Calculated properties

A (001) slab of IrNi2 in I4/mmm, tetragonal (thickness t = 10.3 Å) was studied in hybrid DFT (HSE06), where its vacuum work function equals 4.74 eV.
Within r2SCAN+D3(BJ), a freestanding sheet of zirconium disulfide in R-3m, rhombohedral (4-layer) is found to have a cleaving energy of 0.33 J m-2.
A neutral Ga monovacancy (V(Ga)) (5-fold site) in Mg3Ga2O6 in R3m, rhombohedral (cell size N_atoms = 33) was studied in WC, where its total spin magnetic moment of the cell equals 3 μ_B and its largest single-site spin moment (m_max) equals 0.485 μ_B.
A (010) slab of K2AuCoO4 in Amm2, orthorhombic (thickness t = 6.6 Å) was studied in r2SCAN+rVV10, where its largest single-site spin moment (m_max) equals 1.624 μ_B.